We ran HSE on potassium bismuth tungstate (KBiW2O8) in I-4 (fixed AgBiW2O8 cell) and found that its calculated lowest direct bandgap is 4.705 eV.

When Ca2AuO2Br in R-3m is calculated with BEEF-vdW (remark: without LO-TO splitting), the top zone-centre optical mode is 550 cm⁻¹.

We ran GGA-PBEsol on ordered AlAs0.5Sb0.5 in P-4m2 and found that its stiffness matrix element C13 is 46.39 GPa, its stiffness matrix element C33 is 91.85 GPa, its stiffness matrix element C44 is 42.20 GPa, its Poisson's ratio (Hill) is 0.272, its Vickers hardness (empirical model) is 5.010 GPa and its vL (polycrystal) is 5.145 km s⁻¹.

When Lu2AsO2 in I4/mmm is calculated with HSE, the density of states within about 0.2 eV of the Fermi energy is 0.119 states/eV per atom.